{"compound": "NiGa5", "space_group": "I4/mcm", "system": "Cu_Ni, 1/4 substitution", "method": "HSE06", "substitution energy [eV]": 1.07}
{"compound": "Ti2FeIr2PdAl2", "space_group": "P-4m2", "system": "Ti_Ir× (14-fold site), 32-atom supercell, elemental reference states", "method": "PBEsol", "defect formation energy [eV]": 1.76}